Computed values

Ca4SiGe3 in Cm / PBEsol / elastic Debye temperature: 372.5 K
Ti3Rh6SnPb2 in Immm / PBEsol / elastic Debye temperature: 332.2 K
CsMg4SbAs2 in P4/mmm / PBEsol / elastic Debye temperature: 227.1 K
CdHg2Zn2Se5 in R3m, R3m chemical order, 12% hetero-pairs / Stillinger-Weber (force field) / elastic Debye temperature: 214.6 K